{"formula": "MnRhGe", "sg": "Ima2", "xc": "r²SCAN", "bulk modulus [GPa]": 155}
{"formula": "Na4SiSe4", "sg": "Pnma", "xc": "r2SCAN+rVV10", "bulk modulus [GPa]": 23}
{"formula": "Ti3SiN", "sg": "Cmcm", "xc": "r²SCAN", "bulk modulus [GPa]": 189}
{"formula": "CaGaAlSe4", "sg": "Ama2", "xc": "r2SCAN+rVV10", "bulk modulus [GPa]": 40}
{"formula": "CuZnGaSe3", "sg": "I-42d", "xc": "r²SCAN", "bulk modulus [GPa]": 68}
{"formula": "AlRu2O6", "sg": "P321", "xc": "r²SCAN", "bulk modulus [GPa]": 247}
{"formula": "α-GaGeTe", "xc": "r2SCAN+rVV10", "bulk modulus [GPa]": 33}
{"formula": "Sc2NbNi9", "sg": "P63/mmc", "xc": "r²SCAN", "bulk modulus [GPa]": 182}
{"formula": "ordered Mg0.5Cd0.5GeAs2", "sg": "I-4", "xc": "r2SCAN+rVV10", "bulk modulus [GPa]": 63}
{"formula": "Zn3N2", "sg": "Ia-3", "xc": "r2SCAN+rVV10", "bulk modulus [GPa]": 156}
{"formula": "TbPd5Al2", "sg": "I4/mmm", "xc": "r²SCAN", "bulk modulus [GPa]": 149}
{"formula": "Sr2ThO4", "sg": "Pbam", "xc": "r²SCAN", "bulk modulus [GPa]": 100}
{"formula": "Sr4Cu2O7", "sg": "P21/c", "xc": "r2SCAN+U", "bulk modulus [GPa]": 105}
{"formula": "Sr2RhCu", "sg": "R3m", "xc": "r²SCAN", "bulk modulus [GPa]": 27}
{"formula": "HfCl", "sg": "R-3m", "xc": "r2SCAN+D4", "bulk modulus [GPa]": 41}
{"formula": "Bi24CrSb7Te48", "sg": "Cm", "xc": "r2SCAN+rVV10", "bulk modulus [GPa]": 26}
{"formula": "GaSi64", "sg": "P-43m", "xc": "r²SCAN", "bulk modulus [GPa]": 95}
{"formula": "Sr32NbV7N32", "sg": "P1", "xc": "r²SCAN", "bulk modulus [GPa]": 68}
{"formula": "Ca3Zr2O7", "sg": "Cmc21", "xc": "r²SCAN", "bulk modulus [GPa]": 144}
{"formula": "IrTa9S20", "sg": "P-1", "xc": "r2SCAN+rVV10", "bulk modulus [GPa]": 45}
{"formula": "NbSi", "sg": "Pnma", "xc": "r2SCAN+rVV10", "bulk modulus [GPa]": 201}
{"formula": "K24Ag7InF48", "sg": "P-1", "xc": "r²SCAN", "bulk modulus [GPa]": 35}
{"formula": "Dy3Pt7Ge4", "sg": "C2/m", "xc": "r²SCAN", "bulk modulus [GPa]": 155}
{"formula": "Hf2Sb2H", "sg": "C2/m", "xc": "r²SCAN", "bulk modulus [GPa]": 107}